Crystal; Symmetry; System; Functional; Remark; Dislocation binding energy of the defect with charge 0, positive if attractive [eV]
cubic Si; Fd3̄m, No. 227; S on an interstitial site at the Shockley partial with a 90° angle between Burgers vector and dislocation line, Burgers vector 1/6⟨112⟩, line along ⟨110⟩, glide plane (111), core structure: glide set, with the single-period reconstruction, one defect per 15.4 Å of line; HSE06 on r2SCAN geometries; the same calculation in r2SCAN missed its lab check; 1.69